Compound, Space group, Functional, Volume [Å³/atom]
CuNi, P4/mmm, PET-OMat-S (machine-learned potential), 11.2
GaAlAsSb, R3m, PBE, 26.7